Calculated properties

Within harmonic transition-state theory on r2SCAN+rVV10//rev-vdW-DF2, the reaction Ru(dmbd)(CO)3* → Ru(dmbd)(CO)2* + CO* on Ru(0001) precovered with 5.0 O per nm² (1.59 nm² cell, dmbd: 2,3-dimethylbutadiene) (remark: the same calculation in rev-vdW-DF2 missed its lab check on clean surfaces' barriers; may be too fast, as any rise to the separated fragments isn't counted) is found to have a log10 of the forward rate constant in s⁻¹ (200 °C) of 12.0, a log10 of the forward rate constant in s⁻¹ (300 °C) of 12.1, a log10 of the forward rate constant in s⁻¹ (400 °C) of 12.3 and a log10 of the reaction probability per collision from the gas (300 °C, if the layer doesn't block it) of 0.0. Within harmonic transition-state theory on rev-vdW-DF2, MoOI₂(a) → MoI₂(a) + O(a) on the Mo(321) facet (remark: this method missed its lab check on barriers; a bond is so stretched that an adsorbate may be little more than its pieces; the barrier may be far too high, as the path may not begin at the reactant's lowest pose) is found to have a log10 of the forward rate constant in s⁻¹ (200 °C) of 6.6, a log10 of the forward rate constant in s⁻¹ (300 °C) of 7.7 and a log10 of the forward rate constant in s⁻¹ (400 °C) of 8.5.